Relaxed structures from a DFT study of these cases:
- a Ga vacancy with added 2 H near the interface of SiO2 on the polar faces of GaN
- a Ga vacancy near the interface of SiO2 on the polar faces of GaN

They can include metastable forms and reference structures, such as a clean host or a free molecule. Learned potentials proposed many of the starting structures, and made any amorphous part.

A periodic cell (Ga78H8N75O73Si33, charge +2, net moment 3 μB), relaxed in r2SCAN:
267
Lattice="11.4786 0 0 -0.4415 11.4701 0 0.483 -0.349 25.1699" pbc="T T T"
N 2.302 8.855 0.401
N 8.473 7.228 0.518
N 4.587 11.133 0.58
N 9.394 4.203 0.688
N 3.244 5.738 0.715
N 0.129 6.48 0.684
N 5.407 8.034 0.68
N 1.869 0.461 0.819
N 7.199 1.96 0.85
N 1.012 3.47 0.829
N 6.282 4.963 0.774
N 10.701 9.569 0.81
N 7.715 10.37 0.836
N 10.304 1.197 0.879
N 4.111 2.736 0.887
Ga 1.879 7.071 1.241
Ga 10.279 7.744 1.246
Ga 4.054 9.376 1.188
Ga 3.697 0.904 1.312
Ga 8.067 5.462 1.307
Ga 7.208 8.573 1.319
Ga 1.016 10.094 1.305
Ga 6.757 0.148 1.356
Ga 8.981 2.448 1.425
Ga 2.76 3.991 1.42
Ga 11.139 4.747 1.36
Ga 4.99 6.242 1.405
Ga 0.551 1.71 1.484
Ga 5.877 3.215 1.459
Ga 9.456 10.903 1.479
N 1.895 7.058 3.218
N 10.257 7.787 3.227
N 4.079 9.345 3.215
N 6.748 0.149 3.308
N 3.666 0.917 3.287
N 2.767 3.986 3.341
N 11.152 4.734 3.31
N 8.075 5.508 3.261
N 7.184 8.553 3.297
N 1.014 10.086 3.259
N 0.578 1.688 3.4
N 8.952 2.453 3.371
N 5.863 3.211 3.378
N 4.985 6.284 3.351
N 9.418 10.86 3.397
Ga 5.4 8.089 3.805
Ga 3.186 5.774 3.934
Ga 0.12 6.53 3.903
Ga 8.528 7.266 3.933
Ga 2.318 8.825 3.911
Ga 10.736 9.555 3.942
Ga 4.54 11.131 3.929
Ga 1.907 0.392 3.954
Ga 10.287 1.184 4.019
Ga 7.188 1.926 3.99
Ga 4.086 2.697 3.984
Ga 1 3.478 3.991
Ga 9.39 4.243 3.973
Ga 6.335 4.991 3.966
Ga 7.637 10.361 3.952
N 1.893 0.388 5.904
N 7.177 1.919 5.924
N 4.08 2.717 5.931
N 0.994 3.464 5.917
N 9.376 4.247 5.915
N 6.331 4.977 5.897
N 3.204 5.757 5.864
N 0.134 6.521 5.868
N 8.535 7.261 5.878
N 2.305 8.831 5.853
N 10.73 9.562 5.89
N 7.639 10.354 5.892
N 4.543 11.143 5.874
N 10.286 1.173 5.959
N 5.434 8.043 6.149
Ga 8.94 2.455 6.544
Ga 11.152 4.732 6.541
Ga 4.96 6.148 6.533
Ga 1.905 7.041 6.511
Ga 10.293 7.789 6.546
Ga 7.315 8.581 6.538
Ga 6.754 0.139 6.568
Ga 3.639 0.931 6.558
Ga 0.592 1.678 6.57
Ga 5.866 3.201 6.563
Ga 2.735 3.991 6.564
Ga 8.062 5.505 6.605
Ga 3.962 9.462 6.574
Ga 0.984 10.097 6.582
Ga 9.418 10.84 6.552
H 5.33 8.155 7.189
N 1.923 7.041 8.429
N 6.766 0.145 8.515
N 3.642 0.922 8.499
N 0.607 1.666 8.52
N 8.921 2.451 8.467
N 5.848 3.224 8.505
N 2.707 4.006 8.501
N 11.142 4.711 8.478
N 4.929 6.025 8.452
N 10.264 7.791 8.494
N 7.423 8.619 8.46
N 4.046 9.396 8.466
N 0.998 10.09 8.547
N 9.435 10.817 8.496
N 8.037 5.501 8.565
Ga 10.274 1.177 9.031
Ga 0.163 6.512 9.02
Ga 4.048 2.733 9.081
Ga 9.382 4.21 9.149
Ga 2.357 8.795 9.13
Ga 4.545 11.118 9.116
Ga 1.913 0.391 9.23
Ga 7.17 1.942 9.15
Ga 0.969 3.45 9.207
Ga 3.179 5.773 9.216
Ga 8.525 7.249 9.247
Ga 10.742 9.54 9.225
Ga 7.671 10.379 9.205
Ga 6.298 4.965 9.292
H 5.598 7.903 10.4
N 10.238 1.178 10.903
N 0.235 6.51 10.879
N 3.992 2.754 10.96
N 7.13 1.944 11.091
N 9.361 4.199 11.083
N 3.235 5.759 11.127
N 2.385 8.783 11.076
N 7.747 10.359 11.139
N 4.547 11.144 11.097
N 0.902 3.421 11.223
N 8.521 7.257 11.202
N 1.934 0.398 11.282
N 6.225 4.94 11.281
N 10.793 9.477 11.253
N 5.516 8.021 11.419
Ga 4.133 9.337 11.436
Ga 11.111 4.837 11.632
Ga 6.801 0.15 11.725
Ga 3.754 1.035 11.749
Ga 0.438 1.56 11.728
Ga 8.927 2.407 11.685
Ga 10.368 7.584 11.704
Ga 9.549 10.904 11.705
Ga 5.723 3.097 11.755
Ga 2.718 3.984 11.814
Ga 8.027 5.437 11.805
Ga 1.903 6.999 11.806
Ga 1.107 10.023 11.909
Ga 4.91 6.209 12.043
Ga 7.33 8.618 11.96
O 10.628 6.05 13.071
O 10.956 0.325 13.202
O 4.886 2.026 13.216
H 2.739 3.935 13.337
H 1.682 6.936 13.311
O 8.928 1.982 13.443
O 6.193 11.258 13.452
O 8.183 5.308 13.588
O 1.468 9.74 13.646
O 7.468 8.93 13.737
O 4.814 6.323 13.849
Si 9.819 0.93 14.277
Si 9.609 5.579 14.271
Si 7.08 10.347 14.439
Si 4.959 2.415 14.825
O 8.489 11.134 14.781
O 6.063 3.622 14.88
O 3.176 8.072 14.908
Si 2.381 9.481 14.935
O 3.533 10.638 14.947
O 10.15 4.239 14.961
Si 3.925 6.66 15.159
O 3.511 2.913 15.34
O 2.797 5.487 15.344
O 9.628 6.82 15.308
O 10.582 1.676 15.485
O 5.427 1.183 15.748
O 0.983 3.488 15.691
O 6.088 10.22 15.726
Si 10.895 3.202 15.949
Si 2.488 4.017 15.942
Si 4.723 11.064 15.97
O 7.366 5.827 16.051
Si 6.772 4.3 16.178
O 1.503 9.552 16.277
Si 8.509 6.933 16.459
O 4.774 6.783 16.572
O 7.9 3.281 16.716
O 8.145 8.504 16.662
O 10.452 9.853 16.838
O 5.613 4.431 17.312
O 10.351 3.356 17.484
O 2.619 4.107 17.53
Si 0.449 9.561 17.471
Si 8.977 9.638 17.483
O 4.202 10.782 17.477
O 8.064 10.96 17.68
Si 5.268 5.921 17.877
O 9.108 6.472 17.893
Si 8.821 3.193 18.056
O 0.485 8.133 18.257
O 0.862 10.74 18.519
O 6.596 6.411 18.718
O 8.582 1.806 18.834
Si 2.731 4.883 18.921
O 4.061 5.813 18.945
Si 4.838 -0.144 18.984
Si 7.969 0.322 18.98
O 9.333 9.179 19.007
O 6.372 0.334 19.121
O 8.354 4.347 19.107
Si 8.131 5.953 19.079
O 3.919 1.182 19.208
O 1.453 5.825 19.217
Si 0.967 7.322 19.571
Si 1.114 -0.143 20.015
O 2.856 3.675 19.972
O 4.003 10.118 20.027
O 1.502 1.425 20.123
Si 2.983 2.091 20.172
O 2.218 8.115 20.229
Si 9.363 10.091 20.35
O 8.076 11.062 20.333
O 8.591 6.585 20.495
O 10.635 11.076 20.486
O 11.219 7.174 20.643
Si 2.824 9.44 20.92
O 1.657 10.559 21.055
Si 9.759 7.376 21.285
O 9.406 8.947 21.483
O 3.698 2.055 21.628
O 5.488 0.089 22.275
O 3.219 9.012 22.464
Si 4.653 1.386 22.677
O 9.713 6.791 22.84
O 5.863 2.284 23.356
O 1.173 7.574 23.449
O 5.685 8.949 23.381
O 11.129 4.529 23.51
O 9.735 2.222 23.628
O 4.982 4.34 23.572
O 8.464 4.492 23.585
O 2.375 4.949 23.566
O 1.096 1.186 23.704
O 6.991 6.519 23.675
O 4.354 6.803 23.732
Si 2.251 8.703 23.745
O 7.766 -0.247 23.806
O 8.236 8.621 23.838
O 9.89 10.633 23.805
Ga 5.584 10.69 23.779
O 3.681 0.842 23.884
Ga 0.807 5.846 23.895
Si 8.584 7.06 23.95
O 1.494 10.145 23.877
Si 9.841 3.761 24.039
Ga 6.728 4.483 24.002
Ga 10.828 0.882 24.071
Si 3.807 5.315 24.102
Si 5.737 7.564 24.083
Si 2.235 0.218 24.234
Si 8.427 10.164 24.232
H 7.708 1.578 24.995
H 4.66 2.426 25.042
H 1.495 3.072 24.974
H 11.134 9.345 24.964

A periodic cell (Ga78H8N75O73Si33, charge +1, net moment 2 μB), relaxed in r2SCAN:
267
Lattice="11.4786 0 0 -0.4415 11.4701 0 0.483 -0.349 25.1699" pbc="T T T"
N 2.291 8.86 0.429
N 8.45 7.212 0.507
N 4.583 11.125 0.593
N 9.372 4.193 0.695
N 6.239 4.893 0.74
N 3.212 5.746 0.71
N 0.106 6.491 0.706
N 5.401 8.022 0.679
N 1.875 0.473 0.841
N 0.998 3.48 0.842
N 10.698 9.573 0.818
N 7.713 10.365 0.839
N 10.304 1.2 0.899
N 7.187 1.939 0.888
N 4.098 2.737 0.958
Ga 1.867 7.073 1.247
Ga 10.243 7.745 1.24
Ga 4.061 9.359 1.199
Ga 3.706 0.896 1.328
Ga 8.005 5.441 1.253
Ga 7.189 8.559 1.309
Ga 1.016 10.102 1.303
Ga 6.748 0.127 1.363
Ga 8.967 2.442 1.426
Ga 2.75 4.008 1.424
Ga 11.111 4.751 1.351
Ga 4.987 6.213 1.358
Ga 0.552 1.716 1.49
Ga 5.869 3.196 1.513
Ga 9.446 10.901 1.481
N 8.048 5.502 3.248
N 1.883 7.055 3.238
N 10.24 7.786 3.237
N 4.077 9.33 3.212
N 6.74 0.135 3.329
N 3.662 0.905 3.318
N 11.134 4.733 3.316
N 4.973 6.264 3.308
N 7.178 8.546 3.272
N 1.005 10.082 3.271
N 0.57 1.689 3.416
N 8.94 2.447 3.385
N 5.855 3.199 3.431
N 2.752 3.987 3.362
N 9.408 10.856 3.41
Ga 3.198 5.779 3.928
Ga 0.106 6.532 3.891
Ga 8.497 7.266 3.913
Ga 5.4 8.06 3.891
Ga 2.327 8.825 3.904
Ga 10.728 9.549 3.934
Ga 7.624 10.332 3.943
Ga 4.532 11.1 3.929
Ga 1.899 0.387 3.95
Ga 10.276 1.18 4.014
Ga 7.179 1.91 3.998
Ga 4.069 2.691 3.987
Ga 0.986 3.484 3.987
Ga 9.364 4.248 3.953
Ga 6.307 5.002 3.961
N 1.882 0.386 5.914
N 7.163 1.921 5.942
N 4.065 2.704 5.948
N 0.985 3.468 5.925
N 9.359 4.25 5.913
N 6.296 5.003 5.917
N 3.212 5.769 5.884
N 0.114 6.528 5.876
N 8.495 7.275 5.885
N 5.406 8.058 5.892
N 2.326 8.834 5.875
N 10.73 9.561 5.898
N 7.622 10.337 5.907
N 4.534 11.113 5.901
N 10.274 1.168 5.968
Ga 3.636 0.906 6.542
Ga 8.928 2.457 6.53
Ga 5.847 3.218 6.545
Ga 2.736 4 6.547
Ga 11.136 4.736 6.522
Ga 4.971 6.268 6.518
Ga 1.893 7.045 6.491
Ga 10.256 7.793 6.527
Ga 7.175 8.554 6.504
Ga 4.084 9.338 6.494
Ga 9.4 10.825 6.534
Ga 6.743 0.135 6.554
Ga 0.582 1.678 6.555
Ga 8.042 5.511 6.583
Ga 0.997 10.088 6.562
N 1.926 7.049 8.431
N 7.381 8.614 8.45
N 6.753 0.138 8.527
N 3.626 0.914 8.503
N 0.598 1.669 8.52
N 8.913 2.453 8.465
N 5.835 3.217 8.504
N 2.708 4.016 8.498
N 11.133 4.715 8.473
N 4.968 6.175 8.495
N 10.249 7.795 8.493
N 4.047 9.413 8.474
N 9.427 10.813 8.496
N 8.02 5.502 8.562
N 1.005 10.091 8.552
H 4.795 8.79 8.774
H 5.252 7.084 8.852
Ga 10.264 1.181 9.016
Ga 0.152 6.514 9
Ga 7.161 1.947 9.133
Ga 4.036 2.734 9.066
Ga 9.371 4.215 9.13
Ga 2.305 8.791 9.15
Ga 4.535 11.185 9.14
Ga 1.894 0.4 9.225
Ga 0.966 3.458 9.184
Ga 3.182 5.765 9.193
Ga 8.51 7.25 9.229
Ga 10.735 9.542 9.208
Ga 7.667 10.38 9.195
Ga 6.278 4.945 9.257
N 10.229 1.181 10.895
N 0.23 6.52 10.866
N 3.983 2.758 10.954
N 7.124 1.946 11.087
N 9.353 4.207 11.072
N 3.232 5.767 11.115
N 2.386 8.794 11.087
N 7.737 10.359 11.137
N 4.534 11.148 11.116
N 0.895 3.429 11.214
N 8.503 7.267 11.195
N 1.924 0.406 11.287
N 6.212 4.946 11.268
N 10.788 9.482 11.255
Ga 11.102 4.843 11.612
Ga 4.097 9.372 11.58
Ga 6.799 0.158 11.728
Ga 0.428 1.573 11.714
Ga 8.921 2.416 11.672
Ga 5.718 3.101 11.741
Ga 10.357 7.588 11.688
N 5.471 8.065 11.724
Ga 9.544 10.911 11.696
Ga 3.738 1.052 11.756
Ga 2.708 3.989 11.803
Ga 8.016 5.441 11.79
Ga 1.894 6.999 11.796
Ga 1.09 10.036 11.918
Ga 4.895 6.188 12.043
Ga 7.341 8.631 11.977
O 10.624 6.057 13.055
O 10.955 0.331 13.195
O 4.889 2.035 13.214
H 2.74 3.958 13.328
H 1.685 6.94 13.304
O 8.935 1.998 13.434
O 6.2 11.251 13.455
O 8.183 5.313 13.575
O 1.517 9.771 13.646
O 7.516 8.952 13.761
O 4.81 6.303 13.865
Si 9.828 0.951 14.271
Si 9.607 5.59 14.258
Si 7.097 10.368 14.458
Si 4.969 2.43 14.823
O 8.497 11.165 14.792
O 6.07 3.64 14.872
O 3.188 8.081 14.901
O 10.158 4.258 14.958
Si 2.405 9.499 14.954
O 3.566 10.645 14.966
Si 3.925 6.671 15.182
O 3.517 2.925 15.328
O 9.63 6.838 15.285
O 2.802 5.496 15.366
O 10.6 1.699 15.47
O 5.446 1.204 15.747
O 0.991 3.511 15.705
O 6.109 10.243 15.746
Si 10.902 3.222 15.951
Si 2.501 4.019 15.963
O 7.372 5.854 16.032
Si 4.743 11.088 16
Si 6.783 4.325 16.169
O 1.534 9.566 16.296
Si 8.523 6.953 16.451
O 4.778 6.804 16.584
O 7.911 3.306 16.708
O 8.19 8.53 16.666
O 10.503 9.877 16.858
O 5.622 4.451 17.297
O 10.353 3.366 17.481
O 2.657 4.085 17.544
Si 0.497 9.597 17.512
Si 9.027 9.655 17.501
O 4.219 10.82 17.501
O 8.114 10.978 17.689
Si 5.275 5.932 17.888
O 9.123 6.47 17.872
Si 8.822 3.208 18.058
O 0.528 8.171 18.3
O 0.917 10.801 18.531
O 6.611 6.43 18.702
O 8.579 1.822 18.83
Si 2.749 4.861 18.943
Si 4.874 -0.165 19.035
Si 8.011 0.32 19
O 4.073 5.804 18.951
O 9.38 9.194 19.019
O 6.419 0.284 19.143
O 8.359 4.365 19.103
Si 8.147 5.974 19.074
O 1.459 5.805 19.186
O 3.989 1.172 19.292
Si 0.998 7.303 19.591
O 2.881 3.663 19.996
O 4.028 10.055 20.01
Si 1.193 -0.138 20.064
O 2.281 8.043 20.236
O 1.64 1.4 20.294
Si 3.116 2.103 20.305
O 8.144 11.077 20.346
Si 9.431 10.106 20.368
O 8.612 6.628 20.466
O 10.692 11.108 20.481
O 11.244 7.14 20.652
Si 2.872 9.377 20.939
O 1.675 10.458 21.056
Si 9.785 7.37 21.302
O 9.49 8.955 21.487
O 3.951 2.197 21.683
O 5.353 0.043 22.318
O 3.247 8.938 22.467
Si 4.833 1.475 22.805
O 9.675 6.756 22.827
O 5.733 8.958 23.393
O 4.916 4.469 23.5
O 11.063 4.58 23.534
O 1.118 7.647 23.497
O 6.046 2.236 23.579
O 9.763 2.225 23.615
O 8.362 4.423 23.629
O 2.321 5.041 23.554
O 6.972 6.56 23.646
O 1.117 1.196 23.722
O 7.785 -0.245 23.8
O 4.272 6.91 23.792
O 8.316 8.634 23.828
Si 2.281 8.704 23.767
Ga 5.599 10.697 23.76
O 9.911 10.652 23.821
Ga 0.754 5.898 23.909
Si 8.528 7.047 23.931
O 1.625 10.199 23.869
O 3.702 1.019 23.95
Si 9.787 3.766 24.037
Ga 6.601 4.007 23.954
Ga 10.851 0.896 24.088
Si 3.771 5.383 24.078
Si 5.733 7.558 24.073
Si 2.304 0.279 24.247
Si 8.443 10.169 24.234
H 7.642 1.563 25.031
H 1.489 3.078 24.988
H 11.125 9.345 24.97
H 4.666 2.418 25.112

A periodic cell (Ga78H8N75O73Si33, charge +1, net moment 2 μB), relaxed in r2SCAN:
267
Lattice="11.4786 0 0 -0.4415 11.4701 0 0.483 -0.349 25.1699" pbc="T T T"
N 2.291 8.859 0.428
N 8.449 7.211 0.507
N 4.584 11.123 0.596
N 9.371 4.191 0.695
N 6.239 4.891 0.741
N 3.212 5.744 0.709
N 0.105 6.489 0.705
N 5.402 8.021 0.679
N 1.875 0.472 0.841
N 0.998 3.478 0.841
N 10.697 9.572 0.818
N 7.712 10.363 0.84
N 10.304 1.198 0.901
N 7.188 1.936 0.891
N 4.099 2.735 0.958
Ga 1.866 7.072 1.244
Ga 10.243 7.744 1.24
Ga 4.061 9.358 1.199
Ga 3.706 0.894 1.33
Ga 11.111 4.75 1.35
Ga 8.005 5.441 1.254
Ga 7.189 8.557 1.312
Ga 1.016 10.101 1.302
Ga 6.749 0.124 1.368
Ga 8.967 2.441 1.427
Ga 2.75 4.006 1.422
Ga 4.987 6.212 1.357
Ga 0.552 1.714 1.491
Ga 5.869 3.194 1.513
Ga 9.445 10.9 1.484
N 8.05 5.502 3.249
N 1.881 7.054 3.234
N 10.239 7.784 3.237
N 4.076 9.328 3.213
N 6.741 0.131 3.335
N 3.663 0.903 3.32
N 11.134 4.731 3.315
N 4.973 6.263 3.307
N 7.178 8.544 3.274
N 1.004 10.082 3.27
N 0.57 1.687 3.416
N 8.939 2.445 3.387
N 5.855 3.197 3.432
N 2.752 3.984 3.36
N 9.406 10.855 3.412
Ga 3.195 5.778 3.921
Ga 0.106 6.53 3.89
Ga 8.498 7.266 3.919
Ga 5.4 8.059 3.892
Ga 2.325 8.823 3.902
Ga 10.728 9.549 3.934
Ga 4.531 11.097 3.933
Ga 1.899 0.386 3.951
Ga 10.276 1.178 4.015
Ga 7.179 1.908 4
Ga 4.07 2.689 3.989
Ga 0.986 3.483 3.986
Ga 9.364 4.247 3.954
Ga 6.308 5.001 3.957
Ga 7.624 10.327 3.952
N 1.884 0.386 5.915
N 7.162 1.918 5.946
N 0.986 3.467 5.925
N 9.359 4.249 5.914
N 6.3 5.004 5.912
N 3.206 5.768 5.874
N 0.114 6.525 5.874
N 8.496 7.277 5.892
N 5.409 8.061 5.892
N 2.322 8.831 5.871
N 10.731 9.561 5.897
N 7.622 10.329 5.918
N 4.533 11.106 5.905
N 10.274 1.167 5.969
N 4.066 2.703 5.951
Ga 3.638 0.903 6.544
Ga 8.929 2.455 6.532
Ga 5.848 3.222 6.546
Ga 2.737 4.001 6.546
Ga 11.136 4.734 6.522
Ga 4.968 6.275 6.502
Ga 1.891 7.043 6.49
Ga 10.261 7.793 6.527
Ga 7.182 8.55 6.521
Ga 4.079 9.331 6.495
Ga 9.402 10.824 6.536
Ga 6.742 0.131 6.557
Ga 0.583 1.677 6.556
Ga 8.044 5.512 6.584
Ga 0.996 10.088 6.561
N 4.926 6.06 8.443
N 1.921 7.046 8.43
N 6.753 0.13 8.528
N 3.635 0.902 8.507
N 0.598 1.667 8.521
N 8.913 2.45 8.466
N 5.839 3.227 8.505
N 2.702 4.005 8.498
N 11.132 4.713 8.474
N 10.262 7.796 8.491
N 7.276 8.567 8.501
N 4.02 9.386 8.474
N 9.419 10.808 8.496
N 8.03 5.509 8.563
N 0.994 10.098 8.55
H 4.672 8.665 8.777
H 6.38 8.248 8.861
Ga 10.263 1.17 9.014
Ga 0.15 6.514 8.999
Ga 7.164 1.942 9.135
Ga 4.04 2.729 9.065
Ga 9.371 4.212 9.131
Ga 2.278 8.793 9.15
Ga 4.54 11.157 9.141
Ga 1.896 0.4 9.226
Ga 0.959 3.454 9.188
Ga 3.17 5.767 9.198
Ga 8.541 7.26 9.217
Ga 10.731 9.545 9.208
Ga 7.673 10.362 9.187
Ga 6.292 4.97 9.271
N 10.229 1.179 10.894
N 0.231 6.517 10.867
N 3.986 2.756 10.952
N 7.125 1.943 11.086
N 9.353 4.205 11.072
N 3.23 5.766 11.118
N 2.381 8.792 11.088
N 7.738 10.353 11.132
N 4.535 11.14 11.117
N 0.895 3.426 11.217
N 8.509 7.269 11.19
N 1.926 0.405 11.287
N 6.218 4.947 11.273
N 10.789 9.482 11.257
Ga 11.103 4.841 11.614
Ga 4.094 9.366 11.579
Ga 6.802 0.152 11.724
Ga 0.428 1.57 11.716
Ga 8.923 2.414 11.671
Ga 5.72 3.1 11.74
Ga 10.361 7.588 11.69
N 5.475 8.064 11.724
Ga 9.543 10.909 11.695
Ga 3.741 1.048 11.753
Ga 2.709 3.985 11.802
Ga 8.022 5.445 11.79
Ga 1.891 6.998 11.8
Ga 1.09 10.037 11.92
Ga 4.896 6.19 12.04
Ga 7.347 8.628 11.981
O 10.627 6.057 13.057
O 10.958 0.332 13.195
O 4.892 2.036 13.213
H 2.743 3.955 13.327
H 1.684 6.941 13.309
O 8.939 2 13.434
O 6.207 11.253 13.452
O 8.185 5.32 13.575
O 1.518 9.772 13.649
O 7.523 8.953 13.762
O 4.812 6.308 13.862
Si 9.832 0.953 14.271
Si 9.61 5.592 14.26
Si 7.102 10.37 14.457
Si 4.971 2.432 14.822
O 8.501 11.167 14.793
O 6.073 3.642 14.872
O 3.191 8.083 14.899
O 10.156 4.258 14.959
Si 2.407 9.501 14.955
O 3.568 10.647 14.966
Si 3.929 6.673 15.181
O 3.519 2.927 15.327
O 9.634 6.839 15.288
O 2.808 5.498 15.366
O 10.605 1.701 15.469
O 5.448 1.205 15.747
O 0.992 3.516 15.703
O 6.113 10.245 15.744
Si 10.904 3.224 15.951
Si 2.504 4.021 15.962
O 7.376 5.855 16.033
Si 4.746 11.089 16
Si 6.786 4.326 16.168
O 1.539 9.565 16.299
Si 8.527 6.954 16.452
O 4.783 6.808 16.583
O 7.912 3.307 16.709
O 8.193 8.531 16.667
O 10.507 9.876 16.858
O 5.623 4.453 17.296
O 10.354 3.366 17.482
O 2.657 4.084 17.544
Si 0.5 9.596 17.514
Si 9.031 9.656 17.502
O 4.222 10.82 17.5
O 8.119 10.979 17.689
Si 5.278 5.934 17.886
O 9.125 6.472 17.875
Si 8.824 3.209 18.059
O 0.53 8.17 18.301
O 0.919 10.8 18.532
O 6.613 6.431 18.702
O 8.58 1.823 18.831
Si 2.752 4.861 18.942
O 4.074 5.807 18.947
Si 4.878 -0.165 19.035
Si 8.014 0.32 19.001
O 9.384 9.195 19.02
O 6.423 0.281 19.143
O 8.361 4.366 19.103
Si 8.148 5.975 19.075
O 1.461 5.804 19.187
O 3.994 1.173 19.292
Si 1 7.302 19.592
O 2.888 3.664 19.995
O 4.03 10.055 20.01
Si 1.196 -0.138 20.064
O 2.283 8.043 20.238
O 1.644 1.401 20.292
Si 3.12 2.103 20.305
O 8.148 11.078 20.346
Si 9.435 10.107 20.369
O 8.613 6.629 20.467
O 10.695 11.109 20.482
O 11.246 7.138 20.653
Si 2.874 9.377 20.939
O 1.678 10.459 21.057
Si 9.786 7.37 21.304
O 9.493 8.955 21.488
O 3.953 2.196 21.683
O 5.354 0.042 22.319
O 3.248 8.939 22.467
Si 4.834 1.474 22.806
O 9.676 6.755 22.828
O 5.733 8.957 23.395
O 4.917 4.467 23.5
O 11.063 4.577 23.534
O 1.118 7.646 23.497
O 6.047 2.234 23.581
O 9.762 2.223 23.616
O 8.362 4.421 23.629
O 2.321 5.041 23.553
O 6.973 6.56 23.646
O 1.117 1.196 23.723
O 7.785 -0.246 23.802
O 4.273 6.909 23.791
O 8.316 8.633 23.828
Si 2.282 8.704 23.767
Ga 5.6 10.697 23.762
O 9.912 10.65 23.823
Ga 0.753 5.897 23.907
Si 8.528 7.047 23.932
O 1.625 10.198 23.87
O 3.702 1.017 23.95
Si 9.787 3.764 24.037
Ga 6.602 4.005 23.954
Ga 10.851 0.894 24.09
Si 3.772 5.381 24.077
Si 5.733 7.557 24.073
Si 2.304 0.278 24.247
Si 8.443 10.168 24.235
H 7.642 1.558 25.034
H 1.488 3.075 24.987
H 11.123 9.345 24.971
H 4.668 2.414 25.113
